According to r²SCAN, NbSi2 [P6222] (C40 structure, in tension along [10-10], other stresses relaxed) has a Young's modulus E in the linear elastic regime of 343 GPa. At the r²SCAN level, silicon carbide [P6₃mc, #186] (6H, tensile loading ∥ [0001], uniaxial stress state) shows a Young's modulus E in the linear elastic regime of 570 GPa. According to r²SCAN, cadmium selenide [P6₃mc, #186] (wurtzite, uniaxial tension along [0001], all other stress components relaxed) has a Young's modulus E in the linear elastic regime of 58 GPa. According to r²SCAN, KTaO3 [Pm-3m] (cubic perovskite structure, in tension along [110], other stresses relaxed) has a Young's modulus E in the linear elastic regime of 304 GPa. At the r²SCAN level, cadmium(II) sulfide [F-43m, #216] (tensile loading in the [100] direction, uniaxial stress state) shows a Young's modulus E in the linear elastic regime of 26.6 GPa.